Computed values

## Fe5Zn3 (Pmm2)
r2SCAN results
magnetic moment per atom: 1.67 μB/atom

## C₂CsMnO₆ (No. 2)
r2SCAN+U results
magnetic moment per atom: 0.00 μB/atom

## RbTl2CuCl5 (I422)
r2SCAN+U+rVV10 results
magnetic moment per atom: 0.00 μB/atom

## Ba2UVO6 (R-3m)
r2SCAN+U results
magnetic moment per atom: 0.30 μB/atom

## CoSi₂Zr₆ (No. 189)
r2SCAN results
magnetic moment per atom: 0.00 μB/atom

## Li₃O₈RhSc₃ (No. 166)
r2SCAN results
magnetic moment per atom: 0.00 μB/atom

## B₄NiO₁₀Y₂ (No. 14)
r2SCAN+U results
magnetic moment per atom: 0.12 μB/atom

## CrNi₁₄Ta (No. 123)
r2SCAN results
magnetic moment per atom: 0.36 μB/atom

## K3Cr2UTe6 (C2/m)
r2SCAN+rVV10 results
magnetic moment per atom: 0.75 μB/atom

## Cl₆PbTlV (No. 149)
r2SCAN+U+rVV10 results
magnetic moment per atom: 0.22 μB/atom

## Sr6RhBi2 (P-62m)
r2SCAN+rVV10 results
magnetic moment per atom: 0.00 μB/atom

## Cl₆NpSn (No. 148)
r2SCAN+U results
magnetic moment per atom: 0.38 μB/atom

## MnIrPt14 (Amm2)
r2SCAN results
magnetic moment per atom: 0.00 μB/atom

## Mg₂Sc₂Zn (No. 139)
r2SCAN results
magnetic moment per atom: 0.00 μB/atom

## CrNiPdPt (No. 119)
r2SCAN results
magnetic moment per atom: 0.00 μB/atom

## CsRb2CrCl8 (P2/m)
r2SCAN+U+rVV10 results
magnetic moment per atom: 0.02 μB/atom

## C38H30CuN4O4 (P-1)
r2SCAN+rVV10 results
magnetic moment per atom: 0.01 μB/atom

## Al₃PtY₁₀ (No. 194)
r2SCAN results
magnetic moment per atom: 0.15 μB/atom

## CuNi₆Sn (No. 187)
r2SCAN results
magnetic moment per atom: 0.32 μB/atom

## CuF₉K₃Pd₂ (No. 12)
r2SCAN+U results
magnetic moment per atom: 0.00 μB/atom

## Mg₄Pt₁₅V (No. 123)
r2SCAN results
magnetic moment per atom: 0.00 μB/atom

## Bi2NiScO6 (Pc)
r2SCAN+U results
magnetic moment per atom: 0.00 μB/atom

## PbCd2MnCl8 (P2/m)
r2SCAN+U+rVV10 results
magnetic moment per atom: 0.00 μB/atom

## B₂O₆PuSr (No. 148)
r2SCAN results
magnetic moment per atom: 0.40 μB/atom

## Ba₂CoCu₂O₂S₂ (No. 139)
r2SCAN results
magnetic moment per atom: 0.00 μB/atom

## BaLaNiS₃ (No. 63)
r2SCAN+rVV10 results
magnetic moment per atom: 0.00 μB/atom

## LaO₆RuSrZn (No. 7)
r2SCAN results
magnetic moment per atom: 0.00 μB/atom

## Bi₂CoFeO₆ (No. 99)
r2SCAN+U results
magnetic moment per atom: 0.00 μB/atom

## AgCrP2Se6 (C2)
r2SCAN+rVV10 results
magnetic moment per atom: 0.30 μB/atom

## Hf₃Sb₃Ti₂ (No. 193)
r2SCAN results
magnetic moment per atom: 0.00 μB/atom

## Cl₄I₂NpRb₂ (No. 12)
r2SCAN+rVV10 results
magnetic moment per atom: 0.00 μB/atom

## Ba6PdIn (C2/m)
r2SCAN+rVV10 results
magnetic moment per atom: 0.16 μB/atom